Computed values

r2SCAN with HSE06 band edges gives Ga on Ta's site in B-Ta2O5 (C2/c) (in the growth that favours it most) (remark: further charges may be stable) a formation energy with Fermi level in mid gap of 1.40 eV.
r²SCAN predicts that the FeSi4P4 (100) surface (P1) (outermost layer Si, subsurface P, Si and Fe and, on the other side, outermost layer P, subsurface SiP) has a mean surface energy of 1.42 J/m² and a mean tensile surface stress averaged over directions of 1.5 N/m.
r²SCAN gives the (110) surface of Y5Pt2Sb (I4/mcm) (ending in 2 Y over Pt) a work function of 3.0 eV.
r²SCAN gives a Be_B-H_i pair in boron nitride (F-43m) a metastable transition level above valence band (0/-1) of 4.89 eV and a metastable transition level above valence band (-1/-2) of 3.79 eV.
r2SCAN with HSE06 band edges gives the point defect V_Ca in CaMg(AsO4)F (C2/c) an emission width at 300 K (electron capture at charge -1) of 0.80 eV.
r²SCAN predicts that the Cu3Ga2(SeO3)6 (001) surface (P21/c) (outermost layer O (out of SeO), subsurface a half-occupied layer of O, Se (out of SeO) and 2 O, from the bulk band edges) has an electron affinity of 6.3 eV.
HSE06 gives the point defect C_i in anatase (titanium(IV) oxide) a transition level above valence band (+4/+2) of 3.43 eV and a transition level below conduction band (+4/+2) of 0.23 eV.
r²SCAN predicts that the Fe5Si3 (0001) surface (P63/mcm) (outermost layer 2 Fe, subsurface Fe3Si3) has a work function of 3.8 eV.
HSE06 predicts that the (10-10) surface of BaGe4O9 (P321) (ending in O over GeO, from the bulk band edges) has an ionization potential of 9.3 eV.
HSE06 predicts that Nb migration by the vacancy mechanism in HfO2 (Pca21) (polar orthorhombic, on Hf's site, paired with a vacancy of Hf, charge -3) (remark: The r2SCAN search in the smaller supercell gave a path whose top lies 0.3 eV above this path's highest saddle in that same cell) has a migration barrier (along [0 0 1]) of 2.63 eV and a top of the highest hop in which the guest moves of 2.63 eV.
r²SCAN gives the barium nitridoborate (011) surface (P212121) (outermost layer Ba, subsurface N, from the bulk band edges) an electron affinity of -0.5 eV.
r2SCAN+rVV10 with HSE06 band edges predicts that interstitial H in AgAlTeSe (I212121) (in the growth that favours it most) has a formation energy with Fermi level at valence band top (charge +1) of 0.73 eV and a formation energy with Fermi level at valence band top (charge -1) of 2.84 eV.
r2SCAN+rVV10 with HSE06 band edges gives Cl on S's site in PtS2 (R-3m) a transition level above valence band (+1/0) of 1.12 eV and a transition level below conduction band (+1/0) of 0.64 eV.
r²SCAN predicts that a C_Si-C_i pair in 4H-carborundum (P63mc) has a transition level above valence band (+2/+1) of 0.77 eV, a transition level above valence band (+1/0) of 1.23 eV and a transition level above valence band (0/-1) of 2.31 eV.
r2SCAN on a learned potential's paths predicts that N hopping between interstitial positions in BiTh2N2 (I4/mmm) (path: the easiest) has a migration barrier of 0.51 eV.
r²SCAN predicts that a self-trapped hole (STH) in Cu2BeSiS4 (I-42m) (remark: no self-trapped carrier was found) has a trapping energy of 0.00 eV.
r2SCAN+rVV10 with HSE06 band edges gives the point defect La_Ba in Ba2TiS4 (Pnma) (Wyckoff site 4c, atomic coordinates 0.02, 0.25, 0.17) (remark: further charges may be stable) a transition level above valence band (+1/0) of 2.48 eV and a transition level below conduction band (+1/0) of 0.47 eV.
r2SCAN with HSE06 band edges gives the point defect V_Te in carlfriesite (CaTe3O8) (site (0.22, 0.09, 0.86), multiplicity 8, Wyckoff letter f) (remark: further charges may be stable) a transition level above valence band (+4/0) of 0.61 eV, a transition level below conduction band (+4/0) of 3.09 eV, a transition level above valence band (0/-2) of 1.45 eV, a transition level below conduction band (0/-2) of 2.24 eV, a transition level above valence band (-2/-3) of 1.81 eV and a transition level below conduction band (-2/-3) of 1.89 eV.
r²SCAN gives the Ba4HfRu3O12 (10-11) surface (R-3m) (outermost layer Ba, subsurface O and, on the other side, outermost layer Hf, subsurface Ba) a mean surface energy of 1.34 J/m² and a mean tensile surface stress averaged over directions of 0.4 N/m.
r2SCAN+rVV10 predicts that the (0001) surface of Tb6FeBi2 (P-62m) (ending in Tb3Bi2 over Tb3Fe) has a work function of 3.4 eV.
r2SCAN+U gives the Ca2V3O8 (110) surface (C2/m) (outermost layer O, subsurface O and CaV) a filled surface states above valence top of 0.40 eV and a tensile surface stress averaged over directions of 0.2 N/m.
r²SCAN gives a random substitutional alloy of TaxCr1−xSi2 (x = 0.722) (P6222) a mean nearest neighbour distances (Ta–Si) of 2.67 Å and a mean nearest neighbour distances (Cr–Si) of 2.61 Å.
r²SCAN gives the point defect V_Sc⁰ in Sc4O (Cmce) (Wyckoff 8e, x = 0.25, y = 0.07, z = 0.25, scandium-rich growth conditions) a unrelaxed formation energy of 2.30 eV and a change of net moment of 1.8 μB.
r²SCAN gives the point defect H_i in magnesium monoxide a transition level above valence band (+1/-1) of 4.03 eV.
r²SCAN gives Zn at infinite dilution in Zr3RuO (Cmcm) (remark: it replaces Ru; with a chemical potential of -1.31 eV for the replaced atom) a heat of solution from its element of -0.64 eV.
r2SCAN+rVV10 with HSE06 band edges gives the point defect V_Te in AgCdAlTe3 (Cm) (2a site at x = 0.5, y = 0, z = 0.26, growth conditions giving the lowest defect formation energy) a formation energy with Fermi level at valence band top (charge +2) of 2.12 eV, a formation energy with Fermi level at valence band top (charge +1) of 2.69 eV, a formation energy with Fermi level at valence band top (charge 0) of 1.97 eV, a formation energy with Fermi level at valence band top (charge -1) of 2.73 eV and a formation energy with Fermi level at valence band top (charge -2) of 3.94 eV.
r2SCAN with HSE06 band edges gives the point defect Ni_Y in xenotime yttrium(III) phosphate a unpaired electrons (charge +1) of 2, a unpaired electrons (charge -1) of 2, a unpaired electrons (charge -2) of 1 and a unpaired electrons (charge -3) of 0.00.
r²SCAN gives the LaGaTeO6 (10-12) surface (P-31c) (outermost layer 2 O, subsurface 2 O and GaTe) a surface energy of 1.1 J/m².
r2SCAN+rVV10 with HSE06 band edges predicts that the point defect Cl_S in P2TeS6 (R3) (Wyckoff position 9b at (-0.01, 0.31, 0.97)) has a transition level above valence band (+1/0) of 1.09 eV, a transition level below conduction band (+1/0) of 0.90 eV, a transition level above valence band (0/-1) of 1.27 eV and a transition level below conduction band (0/-1) of 0.73 eV.
r2SCAN with HSE06 band edges predicts that the point defect Cl_S in disodium tetrasulfide (I-42d) (16e site, x = 0.03, y = 0.25, z = 0.3, in the growth limit that most favours the defect) (remark: further charges may be stable) has a formation energy with Fermi level in mid gap of 0.66 eV.
RPA+ on HSE06's orbitals gives C hopping between interstitial positions in bixbyite yttrium sesquioxide (charge state -2) (remark: this method missed its lab check) a migration barrier (along [0 1 0]) of 1.43 eV.
r2SCAN with HSE06 band edges predicts that the point defect Al_Ga in gallium(III) fluoride (R-3c) (optimal growth conditions for forming the defect) has a formation energy with Fermi level in mid gap of -0.07 eV.